{"compound": "aqueous-phase attack of the HF2⁻ ion that cleaves the Si–N bond of Si(OH)3-NHSiH3 (a cluster representing silicon nitride)", "system": "4 further explicit waters, etchant at 1 mol/L, associative path", "method": "ωB97M-V/SMD//B3LYP-D4", "remark": "this method missed its lab check", "E_elec(PC) rel. to isolated reactants [kJ mol⁻¹]": -95.5}
{"compound": "the aqueous cleavage of the Si-Si bond of Si(OH)2-Si on an edge of a ten-atom cage cut from silicon and capped with H, as on a (100) face (a cluster model of silicon) by NH2O⁻", "system": "3 further explicit waters, etchant at 1 mol/L, associative path", "method": "ωB97M-V/SMD//B3LYP-D4", "remark": "this method missed its lab check", "E_elec(PC) rel. to isolated reactants [kJ mol⁻¹]": -167.0}
{"compound": "Si-Si bond cleavage in SiH(SiH3)2-SiH3 (a cluster model of silicon) by OH⁻ in aqueous solution", "system": "2 further explicit waters, etchant at 1 mol/L, associative path", "method": "ωB97M-V/SMD//B3LYP-D4", "remark": "this method missed its lab check", "E_elec(PC) rel. to isolated reactants [kJ mol⁻¹]": -111.7}
{"compound": "splitting of Si(OSiH3)(OH)F-OSiH3 (model cluster for SiO2) at its Si–O bond by aqueous HF with two etchant molecules taking part", "system": "3 further explicit waters, etchant at 1 mol/L, its parts already together, associative path", "method": "ωB97M-V/SMD//B3LYP-D4", "remark": "this method missed its lab check", "E_elec(PC) rel. to isolated reactants [kJ mol⁻¹]": -72.1}